First-principles data

Crystal	Space group	Case	Functional	Remark	Result
chalcopyrite SnCdP<sub>2</sub>	I-42d	-	r2SCAN	-	cell volume per atom 25.5 A^3/atom
cubic CoSi<sub>2</sub>(111) on top of tetragonal NbBO<sub>4</sub>(100)	-	-	r2SCAN+rVV10	-	shortest nearest-neighbor distance across the interface 1.71 Å; interface dipole potential 0.184 eV
MnFeGa	P63/mmc	(10-12) surface	r2SCAN	-	workfunction 4.29 eV
cubic Sr<sub>3</sub>SnO(110) on rhombohedral BaTiO<sub>3</sub>(11-20)	-	-	r2SCAN+rVV10 with HSE06 band edges	this method failed a lab check: a barrier's change between two metals on one substrate	Schottky barrier Φ<sub>n</sub> 0.198 eV; Schottky barrier Φ<sub>p</sub> 3.47 eV